Compound, Symmetry, Theory, Volume [Å³/atom]
Ba2Ga2Ge, #12, r²SCAN, 31.0
BaAgAmS3, C2/m, r²SCAN+rVV10, 24.9
AlCa2Ir4Si3, #115, r²SCAN, 16.9
AsGe3Rh4, #6, r²SCAN, 15.2